crystal & method & remark & point-defect segregation energy from bulk CuAl$_2$ (negative if exothermic) [eV] \\
\hline
diffusion of the interstitial F along the (112)[1-10] symmetric tilt grain boundary in θ-CuAl2 & DFT (PBEsol) & not checked against measurements & -0.26 \\